VPt₆Sb (#123)
functional: r2SCAN meta-GGA
permittivity at 633 nm (ε1): 9.4
permittivity at 633 nm (ε2): 34

Mg₂Pd₄InSn (#166)
functional: r2SCAN meta-GGA
permittivity at 633 nm (ε1): -6.9
permittivity at 633 nm (ε2): 2.8